The (11-20) surface of CaIn2Ge2 in P-3m1 (8.9 Å film) was studied in optB88-vdW (remark: doubtful: it includes the strain energy of another functional's geometry), where its surface energy equals 0.7 J/m². Within DFT (LDA), the (100) surface plane of Rb₂MgHF₃ in Immm, no. 71 (10.1 Å thick) (remark: doubtful: it includes the strain energy of another functional's geometry) is found to have a surface energy of 0.5 J/m². Within PET-OMat-S (machine-learned potential), the (11-20) surface plane of NaYTl₂Cl₆ in R-3, no. 148 (11.3 Å thick) is found to have a surface energy of 0.2 J/m². Within DFT-r2SCAN, the (010) surface plane of ScZr₂Au₆ in C2/m, no. 12 (15.3 Å thick) is found to have a surface energy of 1.0 J/m². Within SevenNet-0 (machine-learned potential), the (010) surface plane of Sc₆AsS₅ in C2/m, no. 12 (11.0 Å thick) is found to have a surface energy of 0.9 J/m². The (10-10) surface plane of Ca₃STe₂ in P6₃/mmc, no. 194 (7.3 Å thick) was studied in PET-OMat-S (machine-learned potential) (remark: doubtful: the cells may differ in a second way, such as a distortion that only some of them made, so their differences needn't come from the stated change), where its surface energy equals 0.7 J/m². Within GAM, the (001) surface plane of Ba₄GeBr₄ in C2/m, no. 12 (10.0 Å thick) (remark: doubtful: it includes the strain energy of another functional's geometry) is found to have a surface energy of 0.1 J/m². The (110) surface plane of MgZrPdZn in F-43m, no. 216 (9.2 Å thick) was studied in DFT-r2SCAN, where its surface energy equals 1.5 J/m².